{"formula": "Cu₂BaO₄", "sg": "Fmmm", "case": "temperature: 300", "xc": "r²SCAN+U", "c-axis lattice thermal conductivity at 300 K from the Boltzmann transport equation with r2SCAN+U [W/m·K]": 6.22}
{"formula": "Cu₁₀SrO₆", "sg": "Aea2", "case": "temperature: 300", "xc": "r²SCAN+U", "c-axis lattice thermal conductivity at 300 K from the Boltzmann transport equation with r2SCAN+U [W/m·K]": 1.11}
{"formula": "AlBe₂CuO₄", "sg": "P-3m1", "case": "temperature: 300, grain: 20", "xc": "r²SCAN+U", "c-axis lattice thermal conductivity at 300 K from the Boltzmann transport equation with r2SCAN+U [W/m·K]": 53.48}